| crystal | space group | functional | formation energy relative to the convex hull [meV atom⁻¹] | atomization energy per atom [eV atom⁻¹] | mass per unit volume [g/cm^3] | E_form (SOC) [eV atom⁻¹] |
|---|---|---|---|---|---|---|
| Ca7CuPt2O12 | C2, No. 5 | r2SCAN | 15 | 5.25 | 5.57 | -2.354 |